Simulation summary

Formula & Case & Method & Remark & Result \\
\hline
In-Ga-O in the amorphous phase (In:Ga at. ratio 2:1) & Ga atom (bonded to 4 O at 1.85 to 1.92 Å), non-defective cell, melt-quench realization 5 & DFT (r2SCAN) & such values missed their lab check; a learned potential made the glass & quadrupole coupling C_Q of ⁷¹Ga 18.7 MHz; field-gradient asymmetry η 0.42 \\
amorphous In-Ga oxide (In:Ga = 1:5) & Ga atom (bonded to 4 O; 3.56 Å from the defect) at an O vacancy holding one H (charge -1; as H on metal; the missing O was bonded to 1 In and 2 Ga; nearest metals Ga at 1.8 Å, In at 2.1 Å, Ga at 2.1 Å, Ga at 3.4 Å and Ga at 3.6 Å) & DFT (r2SCAN) & such values missed their lab check; a learned potential made the glass; metals trap two of the electrons, and in HSE06 such forms are almost never as stable as charge +1 & quadrupole coupling C_Q of ⁷¹Ga 18.7 MHz; field-gradient asymmetry η 0.77 \\
amorphous Ga$_2$O$_3$ & Ga atom (bonded to 5 O; to 4 O without the defect; 3.76 Å from the defect) at an O vacancy (charge 0; the missing O was bonded to 3 Ga; nearest metals Ga at 1.4 Å, Ga at 1.7 Å, Ga at 2.3 Å, Ga at 3.0 Å and Ga at 3.6 Å) & LAK on r²SCAN geometries & such values missed their lab check; a learned potential made the glass & quadrupole coupling C_Q of ⁷¹Ga -18.0 MHz \\
Ga-Zn-O in the amorphous phase (Ga:Zn at. ratio 1:2) & Ga atom (bonded to 4 O at 1.80 to 1.88 Å) (the higher in coupling of 2 such), non-defective cell, melt-quench realization 3 & HSE06 on r²SCAN geometries & such values missed their lab check; a learned potential made the glass & quadrupole coupling C_Q of ⁷¹Ga -10.2 MHz \\
In-Ga-O in the amorphous phase (In:Ga at. ratio 1:1) & Ga atom (bonded to 4 O; 3.93 Å from the defect) at an O vacancy (charge 0; the missing O was bonded to 3 In and 1 Ga; nearest metals Ga at 1.6 Å, In at 2.1 Å, In at 2.6 Å, In at 2.6 Å and Ga at 3.6 Å) & LAK on r²SCAN geometries & such values missed their lab check; a learned potential made the glass & quadrupole coupling C_Q of ⁷¹Ga 20.1 MHz \\
amorphous indium gallium zinc oxide with an atomic ratio of In:Ga:Zn = 1:3:2 & Ga atom (neighbours O at 1.86, 1.89 and 1.94 Å; H at 1.57 Å; nearest metal Ga at 2.78 Å; 1.57 Å from the defect) at an O vacancy holding one H (charge +1; as H on metal; the missing O was bonded to 2 Ga and 1 Zn; nearest metals Ga at 1.8 Å, Zn at 2.0 Å, Ga at 2.8 Å, Zn at 3.3 Å and Ga at 3.5 Å) & LAK on r²SCAN geometries & such values missed their lab check; a learned potential made the glass; includes a lasting rearrangement of the glass; the sign means little, as η is near 1 & quadrupole coupling C_Q of ⁷¹Ga -22.5 MHz; field-gradient asymmetry η 0.91 \\
amorphous indium gallium zinc oxide with an atomic ratio of In:Ga:Zn = 5:1:3 & Ga atom (bonded to 4 O; 3.26 Å from the defect) at an O vacancy (charge 0; the missing O was bonded to 2 In, 1 Ga and 1 Zn; nearest metals In at 1.7 Å, In at 1.9 Å, Zn at 2.6 Å, Ga at 3.2 Å and Ga at 3.3 Å) & HSE06 on r²SCAN geometries & such values missed their lab check; a learned potential made the glass & quadrupole coupling C_Q of ⁷¹Ga 21.8 MHz \\
amorphous indium gallium zinc oxide with an atomic ratio of In:Ga:Zn = 1:4:1 & Ga atom (bonded to 4 O; 3.45 Å from the defect) at an O vacancy holding one H (charge +1; as H on metal; the missing O was bonded to 3 Ga; nearest metals Ga at 1.8 Å, Ga at 2.0 Å, Ga at 2.5 Å, Ga at 3.4 Å and In at 3.6 Å) & DFT (r2SCAN) & such values missed their lab check; a learned potential made the glass & quadrupole coupling C_Q of ⁷¹Ga -13.0 MHz; field-gradient asymmetry η 0.52 \\